Formula  Symmetry  Theory  Average DOS within approximately ±0.2 eV of the Fermi level [states/eV per atom]  Mean carrier speed at the Fermi energy [10⁵ m/s]  Hill-averaged shear modulus G_H [GPa]  Young's modulus E in the Hill approximation [GPa]  C11 [GPa]  C12 [GPa]
ScPd₂Cu  #139  PBEsol  0.318  6.344  58.36  155.4  207.3  118.9